Simulation summary

Task: estimate the r2SCAN result for RbReCl<sub>6</sub> (space group R-3) (in the CsReCl<sub>6</sub> lattice) (remark: without LO-TO splitting).
Answer: highest phonon wavenumber at q = 0 (without LO–TO splitting) 368 1/cm

Q: What does HSE06 give for K<sub>3</sub>ScCl<sub>6</sub> (space group R-3) (under uniaxial strain of +2.4% in the [0001] direction, other dimensions fixed) (remark: without LO-TO splitting)?
A: The highest phonon wavenumber at q = 0 (without LO–TO splitting) is 277 1/cm.

Task: estimate the LDA result for ScGaB<sub>2</sub>N<sub>4</sub> (space group Cmmm).
Answer: volume per atom 8 Å³/atom

Task: estimate the PBEsol result for Zr<sub>3</sub>Ge<sub>3</sub>N<sub>8</sub> (space group R-3m).
Answer: volume per atom 12 Å³/atom

Task: estimate the r²SCAN+D3(BJ) result for Ba<sub>4</sub>Hf<sub>3</sub>O<sub>10</sub> (space group I4/mmm) (pressure: 4 GPa) (remark: without LO-TO splitting).
Answer: highest phonon wavenumber at q = 0 (without LO–TO splitting) 745 1/cm

Q: What does r2SCAN give for CaCu<sub>4</sub>In (space group F-43m) (under uniaxial strain of +1.5% in the [001] direction)?
A: The volume per atom is 16 Å³/atom.

Task: estimate the HSE06+D3(BJ) result for skippenite (Bi<sub>2</sub>Se<sub>2</sub>Te) ((0001) in-plane biaxial strain of -0.75%).
Answer: lowest q = 0 optical phonon frequency ν<sub>opt</sub> (minus sign if imaginary) 46.59 1/cm

Task: estimate the PBEsol result for LaRhNiGa<sub>2</sub> (space group I-4m2).
Answer: C<sub>33</sub> 144.1 GPa, C<sub>44</sub> 51.43 GPa, Drude plasma energy ħω_p averaged over directions 4.420 eV, in-plane Drude plasma frequency 3.521 eV, Drude plasma energy ħω_p along the c axis 5.815 eV and directionally averaged resistivity–mean free path product 12.29 10⁻¹⁶ Ω m²

Q: What does PBEsol give for LaGaSi (space group C2/m)?
A: The heat of formation is -0.6 eV atom⁻¹.

Q: What does HSE06 give for Nb<sub>2</sub>PtAl<sub>3</sub> (space group Cmmm) ((001) in-plane biaxial strain of -1%)?
A: The DOS within ~0.2 eV of E<sub>F</sub> is 0.213 states/eV per atom, the strain-induced change in total energy is 2.983 meV atom⁻¹ and the mean biaxial stress (tension positive) is -3.164 GPa.

Q: What does rVV10 give for Ge<sub>2</sub>MoSiO<sub>6</sub> (space group R3) (remark: doubtful: the cell is unstable against strain in DFT)?
A: The C<sub>11</sub> is 127.7 GPa, the C<sub>12</sub> is 140.0 GPa, the C<sub>13</sub> is 18.01 GPa, the C<sub>33</sub> is 31.67 GPa and the C<sub>44</sub> is 7.57 GPa.

Q: What does PBEsol give for Na2Li2TiO4 (space group C2/m)?
A: The B<sub>0</sub> is 80 GPa.